1. amorphous SiO2 with 4.1 OH per nm², band of the scissor of CH2 bonded to two C (2 modes per cell) at the reacting site after the step O-H* + SiMe3(NC4H8) → O-SiMe2(NC4H8)* + CH4, 1.5 nm² cell: r2SCAN+rVV10 (remark: not checked against measurements; one small patch, and a learned potential made the glass; the product may have lower forms) infrared intensity (per cell, field normal to the surface) 0.1 km/mol
2. a-InGaZnO4 with 6.9 surface OH sites per nm², band of the Ga-O stretch of O bonded to Ga and Si (one mode per cell) at the reacting site before the step O-SiH2(NHtBu)* + H2O → O-SiH2(OH)* + tBuNH2 (earlier: SiH2(NHtBu)2 binds at O-H and loses NHtBu as tBuNH2), A_cell = 1.2 nm²: DFT-PBEsol (remark: not checked against measurements; one small patch, and a learned potential made the glass; rough, from few k-points) infrared intensity (per cell, summed over both in-plane directions) 53 km/mol
3. β-Si3N4(0001) with NH2 and NH coverages of 6.0 and 6.0 nm⁻², band of the scissor of NH2 bonded to Si (one mode per cell) at the reacting site after the step N-H* + HfCl4 → N-HfCl3* + HCl, A_cell = 1.5 nm²: r2SCAN+rVV10 (remark: not checked against measurements; the product may have lower forms) infrared intensity (per cell, field normal to the surface) 25 km/mol